Computed values

We ran r2SCAN on Hf1 S1 Zr1 in P3m1 and found that its Zr quadrupolar coupling magnitude is 4.54 MHz, its highest zero-field quadrupole resonance frequency of the Zr nuclei is 1.36 MHz and its main component V_zz of the EFG tensor at S is -0.02 ×10²¹ V/m².